crystal	space group	method	result	observed
monoclinic intermetallic LiAg3In	No. 11	DFT-r2SCAN	ρ 8.41 g/cm3; ΔE vs. competing phases 4 meV per atom; E_coh 2.69 eV atom⁻¹; D(EF) 0.27 per eV per atom	-
triclinic Y7HgMn8Te8O48	No. 1	r2SCAN+U	ρ 5.66 g/cm3; ΔE vs. competing phases 4 meV per atom	-
indium arsenide InAs	-	r2SCAN+rVV10	ρ 5.60 g/cm3; ΔE vs. competing phases -274 meV per atom; E_coh 3.21 eV atom⁻¹	density 5.66 g/cm³ (sphalerite), cohesive energy 549 kJ/mol, or 2.85 eV per atom (zinc blende)
orthorhombic intermetallic DyCd3	No. 63	DFT-r2SCAN	ρ 8.97 g/cm3; ΔE vs. competing phases -22 meV per atom; D(EF) 0.44 per eV per atom	-
monoclinic Cu2Ga2SeS3	No. 5	r2SCAN+rVV10	ρ 4.80 g/cm3; ΔE vs. competing phases 5 meV per atom; E_coh 3.95 eV atom⁻¹	-
tetragonal intermetallic Sc2Au2Sn	No. 127	DFT-r2SCAN	ρ 9.83 g/cm3; ΔE vs. competing phases 50 meV per atom; E_coh 4.44 eV atom⁻¹; D(EF) 0.34 per eV per atom	-
rhombohedral Sb16Te3	No. 166	r2SCAN+rVV10	ρ 6.55 g/cm3; ΔE vs. competing phases 2 meV per atom; E_coh 2.78 eV atom⁻¹; D(EF) 0.05 per eV per atom	-
cubic ordered Mg0.75Cd0.25Se	No. 215	r2SCAN+rVV10	ρ 3.92 g/cm3; ΔE vs. competing phases 15 meV per atom; E_coh 3.46 eV atom⁻¹	-